Calculated properties

LDA gives SiGeN2O (P21) a calculated direct band gap of 3.788 eV. HSE06 predicts that lanthanum pyrosilicate (P21/m) ((001) plane strained biaxially by +0.5%) has a calculated direct band gap of 6.680 eV. r²SCAN predicts that InCu2ScO4 (P-3m1) has a calculated direct band gap of 1.565 eV. PBEsol predicts that tetragonal lead titanium oxide (P4mm) has a calculated direct band gap of 2.251 eV.